DFT results

* single iridium adatom on suspended monolayer GaS without defects: HSE06+rVV10 on r²SCAN+rVV10 geometries (remark: the same calculation in r2SCAN+rVV10 missed its lab check) E_ads at the most favorable site, referenced to the isolated atom, positive for binding 5.52 eV, penetration transition-state energy vs. free atom -2.76 eV
* IGZO (InGaZnO4) (P2/m), Pt_Ga, ordered cation arrangement, net magnetization 1 μB (q = +2), 0 μB (q = +1): DD-r²SCAN (remark: such values missed their lab check) emission FWHM at 0 K for electron capture in charge state +2 0.48 eV
* near-interfacial V_O defect containing 2 added Cl atoms, a-HfO2 on a-In2O3, depth in a-In2O3 = 0.6 Å, relative to interface 1: HISS (remark: one site in one model; a lower structure may be missing; not checked against measurements) energy of reaction for passivation, atoms referenced to Cl2 molecules, Fermi energy at midgap of a-In2O3 (negative = exothermic) 0.82 eV, passivation energy from 2 HCl with H2 as by-product, negative when exothermic, Fermi level mid-gap in amorphous In2O3 2.86 eV
* bare TiN(100) vs. a-HfO2, σ(OH) = 6.7 nm⁻², initial uptake of tetrakis(dimethylamido)hafnium after the inhibitor bis(dimethylamino)dimethylsilane (100 Pa; a layer with a one-molecule gap in each cell wherever it stays), precursor supplied at 10 Pa: transition-state theory on rev-vdW-DF2//r²SCAN+rVV10 (no better than guessing on published processes) (remark: this method missed its lab check on sticking probabilities; first steps on ideal surfaces, not a film's selectivity; one patch of a glass that a learned potential made; this approach missed its lab check on selectivity; uptake on HfO2 may be too high; uptake on TiN(100) may be too high) log₁₀(r(TiN(100))/r(HfO2)), T = 150 °C 0.0, log₁₀(r(TiN(100))/r(HfO2)), T = 250 °C 0.0, log₁₀(r(TiN(100))/r(HfO2)), T = 350 °C 0.2
* a free-standing (001) film of 6 cation layers cut from polar orthorhombic (Pca21) Hf0.5Zr0.5O2, polar axis c, Hf and Zr in alternate planes, with 1 × (O added as a peroxide) on each face per 26 Å² cell, faces named by its polarization as cut: r²SCAN on r²SCAN+rVV10 geometries (remark: not checked against measurements; the film left that phase as it relaxed, and what it became depends on the search) surface excess energy per unit area relative to the parent crystal and gaseous O2 at 0 K, averaged over both sides 1.559 J m-2, excess energy over the bulk monoclinic (P21/c) polymorph and free O2 molecules at 0 K 484.1 meV per cation, vacuum-level shift on going from the negatively to the positively polarised face 0.00 eV
* HfO2 on In-terminated InP(001), O atom (bonded to 3 Hf at 2.10 to 2.21 Å; 5.5 Å into the amorphous HfO2 from the interface) in a stack: PBEsol ΔSCF on HSE06 geometries (remark: atoms' shifts narrowly missed their lab check; one small model of the interface) O 1s core-level shift with respect to the mean binding energy in the a-HfO2 interior -0.26 eV, O 1s XPS shift (initial-state part, referenced to the average peak position inside the amorphous HfO2 film) -0.20 eV, final-state part of the O 1s CLS (vs. a-HfO2 interior mean) -0.06 eV
* monoclinic ZrO2 (P21/c), Sb on Zr's site, charge +1: HSE06 5th shortest Sb–O interatomic distance 2.03 Å, Sb–O stretching force constant for the 5th nearest O atom 8.4 eV/Å², 6th shortest Sb–O interatomic distance 2.08 Å, Sb–O stretching force constant for the 6th nearest O atom 2.9 eV/Å², 7th shortest Sb–O interatomic distance 2.62 Å, Sb–O stretching force constant for the 7th nearest O atom -3.8 eV/Å²
* gas-phase dissociation TaCl4(acac) → TaCl3(acac) + Cl, acac: acetylacetonato: PBE0-D3(BJ)//ωB97X-D3(BJ) (remark: not checked against measurements) BDE at 0 K 3.64 eV